According to DFT (r2SCAN), an O atom (bonded to 1 In and 2 Zn; 2.59 Å from the defect) at interstitial H (charge -1; as H on metal; nearest metals In at 1.8 Å, Zn at 2.1 Å, In at 2.8 Å, Ga at 3.1 Å and Zn at 3.3 Å) in amorphous InGaZnO4 (cooled at 270 K/ps) (remark: such values missed their lab check; a learned potential made the glass; usually not the lowest form at this charge; includes a lasting rearrangement of the glass) has a ¹⁷O quadrupole coupling C_Q (eQV_zz/h) of 5.07 MHz and an EFG asymmetry parameter η of 0.64.